Compound & System & Functional & QTAIM charge of the Ar atom with the defect in the 0 charge state [e] \\
\hline
2H-WSe2 & Ar interstitial (Ar_i) & r2SCAN+rVV10 & -0.05 \\